| Formula | Symmetry | System | Method | Remark | ΔE_sub [eV] |
|---|---|---|---|---|---|
| ZrSnS4 | P1, #1 | Bi(Sn) center (site 1 of 2), 1 out of 4 | rVV10 | - | 0.76 |
| Hf2ZrTi2S10 | P3m1 | Bi substituting for Ti (site 1 of 2), 1 in 6 | MACE-MPA-0 (machine-learned potential) | doubtful: it includes the strain energy of another functional's geometry | 3.70 |
| Cu2ZnGeTe4 | I-4 | Cd substituting for Zn, 1 in 4 | N12 | doubtful: it includes the strain energy of another functional's geometry | 0.20 |
| full-Heusler MnCo2Al | - | Zn(Mn) center, 1 out of 8 | optB88-vdW | doubtful: it includes the strain energy of another functional's geometry | 0.65 |
| FeCoAl2 | P4/mmm, #123 | Ga(Co) center, 1 out of 8 | r2SCAN | doubtful: it includes the strain energy of another functional's geometry | 1.35 |
| sinoite (disilicon dinitride oxide) | - | H(O) center, 1 out of 12 | r2SCAN+D3(BJ)-ATM | - | 7.09 |
| gallium monosulfide | R-3m, #166 | Bi(S) center, 1 out of 26 | r2SCAN+D3(BJ) | - | 3.12 |
| P-Ti3AlC | - | Zn(Al) center, 1 out of 8 | LDA | doubtful: it includes the strain energy of another functional's geometry | 0.47 |
| Cu2ZnO4 | I4_1/amd, #141 | Ga(Zn) center, 1 out of 4 | r2SCAN+D3(BJ) | not the ground state | -1.63 |
| LuSbI6 | C2, #5 | Br(I) center (site 3 of 3), 1 out of 24 | r2SCAN+D3(BJ) | - | -0.43 |
| Mn3Si | Fm-3m | Sb substituting for Mn (next to 8 Mn), 1 in 24 | PBEsol | doubtful | 2.29 |
| alpha-SrSiO3 | C2/c | K substituting for Sr (site 2 of 2), 1 in 6 | optB88-vdW | doubtful: it includes the strain energy of another functional's geometry | 5.31 |